We ran MS2 on monoclinic InSbS<sub>2</sub> in C2/m (remark: doubtful) and found that its hole mass (harmonic mean over directions) is 0.309 m_e.
We ran GLLB-SC on BaSr3SeTe3 in Amm2 and found that its hole mass (harmonic mean over directions) is 0.472 m_e.
We ran DFT (PBEsol) on monoclinic Ag<sub>2</sub>BaGeS<sub>3</sub>Se in P2<sub>1</sub> and found that its hole mass (harmonic mean over directions) is 0.424 m_e.
We ran DFT (r2SCAN) on rhombohedral CdSrS<sub>2</sub>O<sub>8</sub> in R-3 (keeping the SrMgS<sub>2</sub>O<sub>8</sub> lattice) (remark: doubtful) and found that its hole mass (harmonic mean over directions) is 2.845 m_e.
When Al4GaNP4 in Imm2 (-2% uniaxial strain along [001]) is calculated with PBEsol+D3(BJ), the hole mass (harmonic mean over directions) is 0.459 m_e.
When monoclinic TaCu<sub>2</sub>LiSeS<sub>3</sub> in C2 is calculated with DFT (PBEsol) (remark: doubtful), the hole mass (harmonic mean over directions) is 0.791 m_e.
We ran DFT (PBEsol) on orthorhombic Al<sub>4</sub>BPAs<sub>4</sub> in Imm2 and found that its hole mass (harmonic mean over directions) is 0.253 m_e.
When RbK3I4 in Cmmm is calculated with vdW-DF3-opt1, the hole mass (harmonic mean over directions) is 0.951 m_e.
We ran DFT (PBEsol) on triclinic Zn<sub>3</sub>Mg<sub>2</sub>S<sub>2</sub>O<sub>3</sub> in P1 and found that its hole mass (harmonic mean over directions) is 0.634 m_e.
We ran TASK on rhombohedral VNa<sub>3</sub>SSe<sub>3</sub> in R3m (remark: doubtful) and found that its hole mass (harmonic mean over directions) is 6.386 m_e.
We ran LAK on HfZr3O8 in C222 (remark: doubtful) and found that its hole mass (harmonic mean over directions) is 1.996 m_e.
When CsNa2As in R-3m is calculated with DFT (r2SCAN), the hole mass (harmonic mean over directions) is 0.342 m_e and the energy relative to the Pmmn structure is 21.54 meV/atom.